First-principles data

PET-MAD corrected by r²SCAN+rVV10, by classical dynamics predicts that KCu3Te2 (#12) (element: Cu, temperature: 600, vacancies: 0) (remark: an upper limit) has a log D_tr (or upper bound) for Cu in the ideal lattice at T = 600 K of -7.65 log₁₀ of cm²/s and a base-10 logarithm of the copper ion conductivity (or its upper limit) in the pristine crystal at 600 K from molecular dynamics using a DFT-corrected interatomic potential of -2.65 S/cm.
PET-MAD corrected by r²SCAN, by classical dynamics gives CuNb2PS2 (#186) (element: Cu, temperature: 600, vacancies: 0) (remark: an upper limit) a log D_tr (or upper bound) for Cu in the ideal lattice at T = 600 K of -6.27 log₁₀ of cm²/s.